Q: What does HSE06 give for an O vacancy near the interface between amorphous Al2O3 and bixbyite In2O3(001), Al2O3 on top (layer: amorphous Al2O3, distance from interface 1: 4.0 Å, bonded atoms: 3 Al) (remark: one site in one model; includes a wider rearrangement of the stack; not converged with the cell's size; a lower structure may be missing; this method missed its lab check)?
A: The effective Hubbard correlation energy U of the defect at charge +1 is -1.18 eV.

Task: estimate the LAK on r2SCAN geometries result for a Ga atom (bonded to 4 O; 2.93 Å from the defect) at an O vacancy holding two H (charge +2; as one H on metal and a hydroxyl; the missing O was bonded to 2 Ga and 1 Zn; nearest metals Ga at 1.9 Å, Ga at 2.2 Å, Zn at 2.6 Å, Ga at 3.0 Å and Ga at 3.6 Å) in amorphous oxide with a metal composition of In:Ga:Zn = 1:4:1 (remark: such values missed their lab check; a learned potential made the glass).
Answer: nuclear quadrupole coupling constant C_Q of ⁷¹Ga 20.7 MHz

Task: estimate the DD-PBE0 on HSE06 geometries result for a lithium substitutional on gallium in GaP (charge -1, spin 1/2, about C3v symmetry, nucleus: P with 4 Ga at 2.36 to 2.38 Å, 3.75 Å from the atom with the most spin, mean of 3 alike) (remark: the isotropic part lacks core polarization).
Answer: ³¹P Fermi contact hyperfine constant 20.4 MHz and ³¹P dipolar HFC A_dip (A∥ = A_iso + 2A_dip) 19.7 MHz

Q: What does HSE06 give for a pair made of an aluminum substitutional on hafnium and an aluminum substitutional on hafnium in monoclinic HfO2 in No. 14 (net magnetization 1 μB (q = -1), 0 μB (q = -2), metastable geometry for q = -1) (remark: one charge is never the lowest (negative U); such barriers missed their lab check, and real ones can be far lower)?
A: The classical thermal barrier for electron capture from the 1D configuration-coordinate model, starting charge state -1 is 1.02 eV.

Task: estimate the r2SCAN+rVV10 result for the reaction Cl(g) + H* → HCl(g) (abstraction by a radical) at a surface Si atom on H-covered Si(111) (1.15 nm² cell) (remark: its k-points omit Γ, so the gap may be too wide).
Answer: highest occupied orbital energy E_HOMO of the unreacted slab (vacuum level at zero) -5.00 eV and position of the initial slab's lowest empty electronic state relative to E_vac -3.74 eV

Q: What does RPBE ΔSCF on r2SCAN+rVV10 geometries give for a surface Pd atom (bonded to H and 9 Pd, and to Si of the adsorbate; 0.1 Å above the adsorbate-free surface's top heavy atom) beside reacted SiH(NMe2)3 (split into C6H18N3Si (on Pd) and H (on Pd)) on pristine Pd(111) (at a coverage of 0.95/nm²) (remark: its lab check passed, but had no case like this; other products may be lower)?
A: The Pd 3d5/2 binding energy (referenced to the Fermi level, calibrated to one measured line) is 336.02 eV and the Pd 3d5/2 core-level shift with respect to the substrate line is 0.94 eV.

Q: What does r2SCAN give for an O atom (bonded to 1 In and 2 Ga; 3.57 Å from the defect) at interstitial H (charge +1; as a hydroxyl; nearest metals In at 2.3 Å, In at 2.6 Å, In at 2.7 Å, In at 2.7 Å and Ga at 3.0 Å) in amorphous oxide of In and Ga in the atomic ratio 2:1 (remark: such values missed their lab check; a learned potential made the glass)?
A: The nuclear quadrupole coupling constant C_Q of ¹⁷O is 4.75 MHz and the electric-field-gradient (EFG) asymmetry η is 0.79.

Q: What does HSE06 (partly with r2SCAN force constants) + T-matrix give for a zirconium substitutional on gallium in GaN (net charge +1 e) (remark: not checked against measurements; the defect's scattering is probably a little low; a charged defect's resonance can depend on the cell's size; from a small supercell, whose images affect the defect strongly)?
A: The lowest resonant phonon-scattering frequency, sharp or broad, from the scattering phase shifts is 3.8 THz.

Task: estimate the r2SCAN+rVV10 result for a freestanding (101)-oriented tetragonal HfO2 (P42/nmc) thin film with a thickness of 6 cation layers (orientation referred to a 3.6 Å × 3.6 Å × 5.2 Å cell, uncovered faces, each 45 Å² cell containing 2 In in place of central-layer Hf plus 1 O vacancy) (remark: not checked against measurements; the doped film is only metastable; includes a rearrangement of a face).
Answer: solution energy per In, taking up bixbyite In2O3 and giving off monoclinic HfO2 0.544 eV per In and vacuum-level step change abs(ΔE_vac(doped) − ΔE_vac(undoped)) 0.26 eV

Q: What does r2SCAN give for SiGe (F-43m) with V on 3.12% of the Ge sites (7.3×10²⁰ cm⁻³) (ordered alloy, periodic array of neutral dopants, at the undoped r2SCAN lattice, no spin-orbit coupling) (remark: not checked against measurements)?
A: The hole Fermi energy E_v − E_F of the undoped host at equal hole density in the rigid-band approximation is 0.296 eV and the DOS at the Fermi level in the rigid-band approximation (undoped host, same hole density) is 4e+21 per eV per cm³.

Q: What does PBEsol give for interstitial chromium (Cr_i) diffusion in anatase TiO2 in No. 141 (path: the lowest for long-range travel, charge +3) (remark: a rival form or path lies close; the supercell may bias an open shell's anisotropy; not checked against measurements)?
A: The biaxial strain sensitivity of the activation energy for migration, (001) plane, tension positive is 69 meV/%, the (∂E_m/∂ε)_min over orientations, uniaxial stress along [100], tension positive is -25 meV/% and the max. dE_m/dε over orientations (uniaxial stress ∥ [100], tensile ε > 0) is 82 meV/%.

Q: What does LAK on r2SCAN geometries give for an O atom (bonded to 2 Ga and 2 Zn; 2.80 Å from the defect) at interstitial H (charge -1; as H on metal; nearest metals Ga at 1.6 Å, Zn at 2.2 Å, Zn at 2.8 Å, Ga at 2.9 Å and Ga at 3.0 Å) in amorphous oxide of Ga and Zn in the atomic ratio 5:1 (remark: such values missed their lab check; a learned potential made the glass; usually not the lowest form at this charge; the sign means little, as η is near 1)?
A: The nuclear quadrupole coupling constant C_Q of ¹⁷O is 2.97 MHz.

Task: estimate the DD-PBE0 on HSE06 geometries result for a tungsten substitutional on silicon in 3C-SiC in No. 216 (3C polytype, charge 0, spin 1, about Td symmetry, nucleus: W with 4 C at 2.03 Å, part of the defect and with the most spin) (remark: transition-metal guests' couplings missed their lab check; the orbital term is left out, and may be large; the isotropic part lacks core polarization).
Answer: anisotropic ¹⁸³W hyperfine coupling constant b (A∥ = a + 2b) 0.00 MHz

Q: What does r2SCAN+rVV10 give for MoO2Cl2 adsorption on AlN(10-10) bearing Al–NH2 and N–H terminations, one per top atom (undissociated, 1.08 molecules/nm²)?
A: The shortest bond from adsorbate Mo to surface N is 2.22 Å, the length of the shortest N-H···O H-bond, measured from the surface H atom to the acceptor is 2.09 Å, the largest Mo-Cl bond length change upon adsorption is 0.294 Å and the largest Mo-O bond length change upon adsorption is 0.045 Å.

Q: What does LAK on r2SCAN geometries give for an In atom (bonded to 6 O; 2.79 Å from the defect) at interstitial H (charge +1; as a hydroxyl; nearest metals Zn at 2.4 Å, In at 2.5 Å, Zn at 2.7 Å, In at 2.8 Å and Ga at 2.8 Å) in amorphous oxide with a metal composition of In:Ga:Zn = 3:1:2 (remark: such values missed their lab check, which had only other elements; a learned potential made the glass)?
A: The ¹¹⁵In C_Q is -210 MHz.

Task: estimate the PBE0-D3(BJ) on r2SCAN+rVV10 geometries result for one triplet O2 molecule in amorphous-phase GeSe2 (at the bottleneck in one periodic cell, closest contact 2.76 Å between O of the gas and Se of the glass, opening centred 2.12 Å from the nearest atom of the undisturbed structure) (remark: not checked against measurements; a learned potential made the glass; the search can miss sites where the gas takes an electron or reacts; the top is approximate, as no saddle converged).
Answer: E_a for permeation (highest transition state on the easiest route through the glass vs. the free gas) 0.77 eV and diffusion barrier (highest point on the lowest-barrier path through the glass, relative to the lowest-energy site) 0.88 eV